* ordered W0.5Mo0.5B2 [P-3m1], P-3m1 site ordering, fraction of unlike pairs = 14%: SCAN theoretical band gap 0.00 eV